Compound; Symmetry; Functional; Remark; Calculated E_g [eV]
BaAg8Te6; R-3, no. 148; r²SCAN+rVV10; -; 0.00
Y(SeO3)Cl; Pnma, no. 62; HSE06 hybrid DFT; -; 6.02
Rb2KNpO5; Immm, no. 71; HSE06 hybrid DFT; -; 3.10
Ca2Pt2Zn3; C2/m, no. 12; r2SCAN meta-GGA; -; 0.00
NdCrOS2; C2/m, no. 12; r2SCAN meta-GGA; 4f levels left out; 0.66
Na2AcIrO6; P21/c; r2SCAN meta-GGA; -; 0.05
Ag2CdIBr3; P1, no. 1; HSE06 hybrid DFT; -; 2.85
CsLaSeS; R3m, no. 160; HSE06 hybrid DFT; -; 3.03